First-principles data

[PBE] ordered Ge0.5Si1.5C3 in No. 8, ε_biax = +2% in the (001) plane: lattice constant a = 17.23 Å, lattice constant b = 2.878 Å, lattice constant c = 4.230 Å, density = 3.743 g/cm³, mean distance to the nearest neighbour = 1.736 Å, shortest distance from Ge to its first shell of neighbours = 2.275 Å